Calculations on Er2S4Sr (Pnma) with DFT (r2SCAN) yield a hole effective mass including the polaron correction of 1.7 m_0.
Calculations on spinel MgO4Rh2 (Fd-3m) with DFT (r2SCAN) yield a hole effective mass including the polaron correction of 6.5 m_0.
With DFT (r2SCAN), we obtain for S4Tm2Zn (Pnma) a hole effective mass including the polaron correction of 0.98 m_0.
Calculations on Cu3NbS2Se2 (Cmm2) with DFT (r2SCAN) yield a hole effective mass including the polaron correction of 0.87 m_0.
Calculations on K5Te3 (I4/m) with r2SCAN+rVV10 and r2SCAN yield a hole effective mass including the polaron correction of 8.6 m_0.
Calculations on LaAgSnTe3 (P21/m) with r2SCAN+rVV10 and r2SCAN yield a hole effective mass including the polaron correction of 0.38 m_0.
Calculations on CaS4Tm2 (Pnma) with DFT (r2SCAN) yield a hole effective mass including the polaron correction of 1.3 m_0.
Calculations on AgGaSe4Zn2 (I-42m) with DFT (r2SCAN) yield a hole effective mass including the polaron correction of 0.77 m_0.